DFT results

According to PBEsol ΔSCF on r²SCAN+rVV10 geometries, an O atom (in C6H13O3V; bonded to C and V; accepting an H bond from O) of the adsorbed product of the step O-VO(OiPr)2* + H → O-VO(OiPr)(OCMe2)* + H2 (earlier: VO(OiPr)3 binds at O-H and loses OiPr as iPrOH) on α-cristobalite SiO2(101) slab with single (Q3) silanols at a coverage of 4.9 nm⁻² (coverage 0.61 per nm²) (remark: not checked against measurements; the product may have lower forms) has a core-level O 1s binding-energy shift (relative to O bonded to C and V in gaseous VO(OiPr)3) of -0.51 eV. At the HSE06 ΔSCF on r²SCAN geometries level, Hf on Zr's site next to Sc on Zr's site in monoclinic ZrO2 in P21/c (charge -1, atom: O with 2 Zr at 2.13 to 2.24 Å, 1 Hf at 2.20 Å and 1 Sc at 2.21 Å, 2.2 Å from the defect) (remark: such values missed their lab check) shows an oxygen 1s core-electron binding energy minus its value at the same site in the defect-free lattice of -0.41 eV and an O 1s core-level shift with respect to the site-averaged pristine bulk value of -0.16 eV. At the HSE06 ΔSCF on r²SCAN geometries level, an O atom (neighbours Ga at 1.82 Å (which has 4 O), Ga at 1.94 Å (4 O), Ga at 1.95 Å (4 O); 1.69 Å from the defect) at an O vacancy (charge +2; the missing O was bonded to 2 Ga and 1 Zn; nearest metals Ga at 1.9 Å, Ga at 2.1 Å, Zn at 2.5 Å, Ga at 3.4 Å and Ga at 3.5 Å) in amorphous gallium-zinc oxide (2:1 Ga:Zn) (remark: not checked against measurements; a learned potential made the glass; without the cell's charged background, about 0.2 eV higher per unit of positive charge) shows an O 1s chemical shift in binding energy, referenced to the average of all O sites in the defect-free film of 1.32 eV. At the PBEsol ΔSCF on HSE06 geometries level, an O atom (bonded to 1 Si at 1.62 Å and 2 Hf at 2.06 to 2.34 Å; 4.0 Å from the defect's centre; 0.9 Å into the amorphous HfO2 from the interface) at an O vacancy with added H (charge +1; 1.2 Å into the amorphous HfO2 from the interface) in a stack of amorphous HfO2 on amorphous SiO2 (remark: atoms' shifts narrowly missed their lab check; one small model of the interface) shows an O 1s BE shift (reference: mean peak position inside the amorphous HfO2, defect absent) of 1.15 eV, an O 1s ΔBE (initial-state part, ref. mean BE inside a-HfO2 without the defect) of 0.57 eV and an O 1s CLS, screening part (ref. mean line inside defect-free a-HfO2) of 0.58 eV. At the PBEsol ΔSCF on HSE06 geometries level, an O atom (bonded to 3 Al at 1.74 to 1.79 Å; 2.9 Å from the defect's centre; 1.2 Å into the amorphous Al2O3 from the interface at the N face (000-1) of Al0.25Ga0.75N) at an N dangling bond (backed by three Al) with S in place of the N (charge 0; 0.7 Å into the Al0.25Ga0.75N from the interface at the N face (000-1) of Al0.25Ga0.75N) in a stack of Al2O3 on (0001) Al0.25Ga0.75N (remark: atoms' shifts narrowly missed their lab check; one small model of the interface; the glass has partly ordered) shows an O 1s BE shift (reference: mean peak position inside the amorphous Al2O3, defect absent) of 0.50 eV, an O 1s ΔBE (initial-state part, ref. mean BE inside a-Al2O3 without the defect) of 0.37 eV and an O 1s CLS, screening part (ref. mean line inside defect-free a-Al2O3) of 0.13 eV. At the HSE06 ΔSCF on r²SCAN geometries level, an O atom (neighbours Zn at 1.87 Å (which has 4 O), Zn at 1.88 Å (4 O), Zn at 1.93 Å (4 O); 2.84 Å from the defect) at an O vacancy with one H 3.9 Å away (charge -1; as H on metal; the missing O was bonded to 4 Zn; the metals nearest to the vacant site are Zn at 1.6 Å, Zn at 1.8 Å, Zn at 1.9 Å, Zn at 2.1 Å and Zn at 2.9 Å) in amorphous gallium-zinc oxide (1:2 Ga:Zn) (remark: not checked against measurements; a learned potential made the glass; it may ionize in a larger cell; metals trap two of the electrons, and in HSE06 such forms are almost never as stable as charge +1; without the cell's charged background, about 0.2 eV higher per unit of positive charge) shows an O 1s chemical shift in binding energy, referenced to the average of all O sites in the defect-free film of -0.85 eV. At the LAK ΔSCF on r²SCAN geometries level, an O atom (of a hydroxyl; neighbours Ga at 1.92 Å (which has 6 O), Zn at 2.03 Å (5 O), In at 2.59 Å (6 O); H at 0.984 Å; 0.98 Å from the defect) at interstitial H (charge +1; as a hydroxyl; nearest metals Ga at 2.4 Å, Zn at 2.4 Å, Zn at 2.7 Å, In at 3.0 Å and In at 3.2 Å) in amorphous indium gallium zinc oxide with an atomic ratio of In:Ga:Zn = 3:1:1 (remark: a learned potential made the glass; without the cell's charged background, about 0.2 eV higher per unit of positive charge) shows an O 1s chemical shift in binding energy, referenced to the average of all O sites in the defect-free film of 1.56 eV. At the PBEsol ΔSCF on r²SCAN geometries level, a vacancy of Ge next to interstitial H in α-quartz GeO2 in P3121 (charge -3, atom: O with 1 H at 1.06 Å and 1 Ge at 1.72 Å, 1.1 Å from the defect) (remark: such values missed their lab check; an unsure alignment) shows an O 1s XPS chemical shift relative to the defect-free host of -2.33 eV. At the r²SCAN ΔSCF on HSE06 geometries level, an O atom (bonded to 3 Si at 1.89 to 1.92 Å; 0.3 Å from the defect's centre; 0.9 Å into the 4H-SiC from the interface at the Si face (0001) of 4H-SiC) at a C vacancy (charge +2; 1.3 Å into the 4H-SiC from the interface at the Si face (0001) of 4H-SiC) in a stack of SiO2 on the polar faces of 4H-SiC (remark: atoms' shifts narrowly missed their lab check; one small model of the interface; atoms move off their sites) shows an O 1s core-level shift relative to the same atom in the defect-free structure of 2.33 eV. According to HSE06 ΔSCF on r²SCAN geometries, an O atom (of a hydroxyl; neighbours Ga at 1.90 Å (which has 4 O), Ga at 2.15 Å (6 O), In at 2.59 Å (5 O); H at 0.986 Å; 0.99 Å from the defect) at interstitial H (charge +1; as a hydroxyl; nearest metals Ga at 2.3 Å, Ga at 2.7 Å, In at 2.7 Å, Ga at 2.8 Å and Ga at 2.9 Å) in amorphous indium-gallium oxide (1:2 In:Ga) (remark: a learned potential made the glass; includes a lasting rearrangement of the glass; without the cell's charged background, about 0.2 eV higher per unit of positive charge) has an O 1s chemical shift in binding energy, referenced to the average of all O sites in the defect-free film of 1.20 eV. At the r²SCAN ΔSCF on HSE06 geometries level, an O atom (bonded to 1 Ga at 1.97 Å, 2 Zn at 1.99 to 2.04 Å and 1 In at 2.36 Å; 2.9 Å from the defect's centre; 3.3 Å into the amorphous InGaZnO4 from the interface) at Cu on Ga's site with added H (charge -1; 3.7 Å into the amorphous InGaZnO4 from the interface) in a stack of amorphous SiO2 on an amorphous InGaZnO4 substrate (structural model 2) (remark: atoms' shifts narrowly missed their lab check; one small model of the interface; includes a wider rearrangement of the stack; a lower structure may be missing) shows an O 1s core-level shift relative to the same atom in the defect-free structure of 0.22 eV. According to LAK ΔSCF on r²SCAN geometries, an O atom (neighbours Ga at 1.82 Å (which has 4 O), Ga at 1.83 Å (4 O), Zn at 1.96 Å (4 O)) in amorphous gallium-zinc oxide (1:1 Ga:Zn) (defect-free, quenched sample 3) (remark: not checked against measurements; a learned potential made the glass) has an O 1s chemical shift in binding energy, referenced to the average of all O sites in the defect-free film of 0.06 eV. At the PBEsol ΔSCF on HSE06 geometries level, an O atom (bonded to 1 H at 0.98 Å, 1 Ga at 1.87 Å, 1 Zn at 2.22 Å and 1 In at 2.30 Å; bonded to the added H; 2.3 Å into the amorphous InGaZn4O7 from the interface) at a Zn vacancy with added H (charge +2; spin moment 1 μB; 2.5 Å into the amorphous InGaZn4O7 from the interface) in a stack of amorphous InGaZn4O7 with an amorphous HfO2 overlayer (remark: atoms' shifts narrowly missed their lab check; one small model of the interface; the mean of any spin-split line; includes a wider rearrangement of the stack; atoms move off their sites; the passivant doesn't stay bonded at the defect) shows an O 1s core-level shift relative to the same atom in the defect-free structure of 1.47 eV. According to r²SCAN ΔSCF on r²SCAN+rVV10 geometries, an O atom (bonded to C, and to Ga of the surface) of intact adsorbed acetylacetone (enol) on clean β-Ga2O3(010) surface (coverage 0.73 per nm²) (remark: not checked against measurements; the surface is metastable, as it has a lower form; at best metastable, as a reacted form is lower; a bond of the surface opens) has a core-level shift (CLS) of O 1s with respect to O bound to C in the free acetylacetone molecule of 0.55 eV, an initial-state part of the O 1s shift (relative to O bonded to C in gaseous Hacac) of 1.69 eV and a ΔEFS, final-state contribution to the O 1s BE shift relative to O bonded to C in gaseous acacH of -1.14 eV. According to PBEsol ΔSCF on HSE06 geometries, an O atom (bonded to 3 Zr at 2.08 to 2.19 Å; 2.8 Å from the defect's centre; 4.0 Å into the amorphous ZrO2 from the interface) at an O vacancy (charge +2; 5.5 Å into the amorphous ZrO2 from the interface) in a stack of amorphous Al2O3 with an amorphous ZrO2 overlayer (remark: atoms' shifts narrowly missed their lab check; one small model of the interface; includes a wider rearrangement of the stack) has an O 1s BE shift (reference: mean peak position inside the amorphous ZrO2, defect absent) of 0.06 eV, an O 1s ΔBE (initial-state part, ref. mean BE inside a-ZrO2 without the defect) of 0.10 eV and an O 1s CLS, screening part (ref. mean line inside defect-free a-ZrO2) of -0.04 eV. At the HSE06 ΔSCF on r²SCAN geometries level, an O atom (neighbours Ga at 1.82 Å (which has 5 O), Zn at 1.91 Å (4 O), Zn at 1.93 Å (5 O)) in amorphous indium gallium zinc oxide with an atomic ratio of In:Ga:Zn = 3:2:1 (defect-free, quenched sample 4) (remark: not checked against measurements; a learned potential made the glass) shows an O 1s chemical shift in binding energy, referenced to the average of all O sites in the defect-free film of -0.13 eV.